Computed values

## amorphous In-Ga-Zn oxide (In:Ga:Zn = 1:1:2), O atom (bonded to 2 In and 1 Ga; 2.67 Å from the defect) at an O vacancy holding two H (charge 0; as two H on metals; the missing O was bonded to 3 In and 1 Zn; nearest metals In at 2.1 Å, Zn at 2.3 Å, In at 2.5 Å, In at 2.6 Å and Zn at 3.4 Å)
HSE06 on r²SCAN geometries results
remark: such values missed their lab check; a learned potential made the glass; includes a lasting rearrangement of the glass
quadrupole coupling C_Q of ¹⁷O: 5.42 MHz

## breaking of the Ge-Si bond in a cluster model of SiGe, GeF$_3$-SiH$_3$, on reaction with HF$_2$⁻ in the aqueous phase, explicit solvation by 3 further H2O, 1 mol dm⁻³ etchant, by an associative mechanism
ωB97M-V/SMD//B3LYP-D4 results
remark: this method missed its lab check; ωB97M-V's barriers for Ge and SiGe are far above those from measured etch rates
gas-phase electronic part of the Gibbs energy barrier at 25 °C: 179.8 kJ/mol
continuum solvation part of the Gibbs energy barrier at 25 °C: -32.6 kJ/mol
zero-point part of the Gibbs energy barrier at 25 °C: -8.7 kJ/mol
thermal enthalpy part of the Gibbs energy barrier at 25 °C: -2.8 kJ/mol
entropic (-TΔS) part of the Gibbs energy barrier at 25 °C: 7.0 kJ/mol

## H interstitial in amorphous In-Ga-Zn-O (In:Ga:Zn = 1:3:6), 0 charge state, H–Zn bond length 1.79 Å, shortest H···O distance 2.39 Å
r²SCAN results
remark: a learned potential made the glass
Bader charge of H: -0.05 e

## a-InGaZnO$_4$ (cooling rate 3 K/ps), O atom (bonded to 2 In, 1 Ga and 1 Zn; 3.18 Å from the defect) at an O vacancy (charge +2; the missing O was bonded to 1 In, 1 Ga and 1 Zn; nearest metals Zn at 2.3 Å, Zn at 2.8 Å, Ga at 3.0 Å, Ga at 3.0 Å and In at 3.2 Å)
HSE06 on r²SCAN geometries results
remark: such values missed their lab check; a learned potential made the glass
quadrupole coupling C_Q of ¹⁷O: -2.47 MHz

## amorphous Al$_2$O$_3$ film on amorphous InGa$_3$Zn$_2$O$_8$, model's 2 O atoms bonded to two In and one Al in the amorphous InGa3Zn2O8 in a stack
PBEsol on HSE06 geometries results
remark: atoms' shifts narrowly missed their lab check; one small model of the interface
mean initial-state O 1s binding-energy shift (relative to the mean line inside the amorphous InGa3Zn2O8): -0.79 eV
lowest initial-state O 1s binding-energy shift (relative to the mean line inside the amorphous InGa3Zn2O8): -0.91 eV
highest initial-state O 1s binding-energy shift (relative to the mean line inside the amorphous InGa3Zn2O8): -0.67 eV

## the gas-phase reaction SiH2I2 → SiHI + HI
PBE0-D3(BJ) results
remark: the same calculation in ωB97M-V missed its lab check on main-group barriers; the saddle lies below the separated products
activation enthalpy at 298 K (one step): 242.9 kJ/mol
activation entropy at 298 K and 1 bar (one step): 35 J/(mol K)

## 2H-molybdenum(IV) sulfide, C on the S site adjacent to C on the S site, 2H phase, at the experimental lattice parameters, q = -2
r²SCAN results
Bader charge of Mo (mean over 2 atoms 1.8 Å from the defect's centre): 1.38 e
Bader charge of Mo (one atom 1.9 Å from the defect's centre): 1.38 e
Bader charge of S (mean over 11 atoms 3.5 Å from the defect's centre): -0.68 e

## an isolated pair of neutral He and Fe atoms, lowest electronic state found, relative to the separate atoms
scalar-relativistic ωB97M-V results
remark: not checked against measurements
interaction energy (0.6 Å apart): 69.45 eV
interaction energy (0.7 Å apart): 41.82 eV
interaction energy (0.8 Å apart): 25.58 eV
interaction energy (0.9 Å apart): 15.74 eV
interaction energy (1 Å apart): 9.799 eV
interaction energy (1.1 Å apart): 6.269 eV

## reaction 1/2 [RhCl(CO)2]2(g) + 1/10 Si2H6(g) → Rh(s) + 1/5 SiCl2(g) + 2 CO(g) + 3/5 HCl(g)
ωB97M(2) with measured sublimation enthalpies results
remark: the same calculation in ωB97M-V missed its lab check
reaction enthalpy at 298 K: 1.06 eV

## amorphous Ga2O3, Ga atom (bonded to 4 O at 1.83 to 1.90 Å) (the higher in coupling of 2 such), defect-free, quenched sample 1
r²SCAN results
remark: such values missed their lab check; a learned potential made the glass
quadrupole coupling C_Q of ⁷¹Ga: -20.2 MHz
field-gradient asymmetry η: 0.29

## amorphous In-Zn oxide (In:Zn = 1:1), O atom (neighbours In at 2.10 Å (which has 5 O), Zn at 2.11 Å (4 O), In at 2.17 Å (6 O), In at 2.25 Å (5 O); 2.44 Å from the defect) at an O vacancy holding two H (charge +1; as two H on metals; the missing O was bonded to 2 In and 1 Zn; nearest metals Zn at 1.8 Å, In at 2.1 Å, In at 2.2 Å, In at 3.2 Å and In at 3.4 Å)
r²SCAN results
remark: a learned potential made the glass; the structure isn't a minimum in HSE06; this form is never the stable one in HSE06
isotropic ¹⁷O hyperfine coupling: -15.0 MHz
principal ¹⁷O hyperfine value (smallest in size): -2.6 MHz
principal ¹⁷O hyperfine value (middle in size): -2.7 MHz
principal ¹⁷O hyperfine value (largest in size): -39.7 MHz

## Pca2₁ Hf$_{0.5}$Zr$_{0.5}$O$_2$ with 18.8% Nd on cation sites, compensated by vacancies on 4.69% of O sites, 0 GPa, Hf$_{13}$Zr$_{13}$Nd$_6$O$_{61}$ quasirandom supercell, single configuration
r²SCAN+rVV10 results
remark: not checked against measurements; the polar phase is strongly distorted
mean optical permittivity: 4.74

## Ruddlesden-Popper phase Ca$_3$Hf$_2$O$_7$, (001) film at -2% biaxial strain, space group Cmc21, the ideal Ruddlesden-Popper cell's axes a ≤ b
GGA-PBEsol results
remark: not checked against measurements
lattice constant a: 3.922 Å
lattice constant b: 3.922 Å
lattice constant c: 20.053 Å
volume per formula unit: 154.21 Å³
mean bond angle at the anions that join octahedra: 145.5 degrees

## V_O + 2 H near the amorphous SiO$_2$/amorphous InGaZnO$_4$ interface, model 2, 0.5 Å deep in a-InGaZnO$_4$, measured from interface 2
HISS results
remark: one site in one model; the defect moves or rebonds away from this site; a lower structure may be missing; the passivant doesn't stay bonded at the defect; a nearby site is lower; a lower state of another sort isn't counted; includes a wider rearrangement of the stack; an unsure charge correction; not checked against measurements
binding energy (positive if bound) relative to 2 free H atoms (Fermi level at the VBM of amorphous InGaZnO4): 10.83 eV
binding energy (positive if bound) relative to 2 free H atoms (Fermi level at mid-gap of amorphous InGaZnO4): 7.27 eV

## freestanding ZrO$_2$ membrane with (100) faces and 8 cation layers, derived from the tetragonal P42/nmc polymorph, 3.6 × 3.6 × 5.2 Å cell setting, surface peroxide formed by adding 1 O per face per 37 Å² cell
r²SCAN+rVV10 results
remark: not checked against measurements; it may have no barrier to the lower form; only metastable
change from the bulk in the spacing between cation layers 1 and 2 (counted from the surface, mean of both faces): -18.8 %
change from the bulk in the spacing between cation layers 2 and 3 (counted from the surface, mean of both faces): 10.9 %
change from the bulk in the spacing between cation layers 3 and 4 (counted from the surface, mean of both faces): -4.2 %
change from the bulk in the spacing between cation layers 4 and 5 (counted from the surface, mean of both faces): 3.3 %

## a-Ta$_2$O$_5$ (4.7 OH/nm²), reaction [C5H7O2]* + HfCl4 → Cl* + [C5H7O2]HfCl3* at a full inhibitor layer of acetylacetone (enol) (bound by Hacac + OH* → C5H7O2* + H2O; 3.1 per nm²), less one molecule per cell,, 1.27 nm² surface unit cell
r²SCAN+rVV10 results
remark: not checked against measurements; one patch of a glass that a learned potential made; the slab has a lower form
reaction energy (from the separated reactants to the adsorbed products): -0.95 eV